Li<sub>4</sub>HgN<sub>2</sub> (R-3m)
functional: DFT-PBEsol
directionally averaged hole effective mass (harmonic mean): 1.127 m₀
Voigt–Reuss–Hill shear modulus: 45.78 GPa
Young's modulus (Voigt–Reuss–Hill average): 112.3 GPa
c<sub>11</sub>: 121.8 GPa
c<sub>12</sub>: 23.67 GPa

Sn<sub>2</sub>Mn<sub>2</sub>S<sub>3</sub>Te (Pm)
functional: HSEsol
V/N: 26 Å3/atom

TaFeCoPb (F-43m)
functional: DFT-r2SCAN
remark: without LO-TO splitting
highest phonon wavenumber at q = 0 (without LO–TO splitting): 206 cm-1

LuHTeSe (Pm)
functional: rVV10
computed energy gap: 0.8 eV

Hf3Zn (P4/mmm)
functional: DFT (LDA)
near-Fermi-level density of states (DOS, window half-width ≈ 0.2 eV): 0.951 states/eV per atom
average band velocity magnitude at E<sub>F</sub>: 3.383 10⁵ m/s

ordered Hg<sub>0.2</sub>Zn<sub>0.8</sub>Te (R3m), at 2 GPa
functional: DFT-r2SCAN
softest optical mode frequency at q = 0 (negative if unstable): 18.88 cm-1

In<sub>3</sub>SbSe<sub>2</sub> (Immm), at 0.5 GPa
functional: DFT-HSE06
V/N: 26 Å3/atom

RuCoPbO6 (P312), at 8 GPa
functional: DFT (LDA)
magnetic moment: 0.0 μ_B/atom

Zr<sub>2</sub>PdPtCu<sub>2</sub>In<sub>2</sub> (P-4m2)
functional: DFT (LDA)
near-Fermi-level density of states (DOS, window half-width ≈ 0.2 eV): 0.421 states/eV per atom

FeCu<sub>4</sub>S<sub>4</sub> (I-42m)
functional: PBEsol+DMFT
maximum long-time d-shell magnetic moment in the paramagnetic phase: 2.814 Bohr magnetons
maximum equal-time d-shell moment: 3.017 Bohr magnetons

Pd4SnBi (F-43m)
functional: r2SCAN+SOC
ΔH<sub>f</sub>: 0.0 eV atom⁻¹

Ba<sub>2</sub>AuAs (Fm-3m)
functional: PET-OMat-S (machine-learned potential)
lattice thermal conductivity at room temperature, averaged over x, y and z: 0.808 W/(m K)
directionally averaged lattice thermal conductivity at room temperature without isotope scattering: 0.809 W/(m K)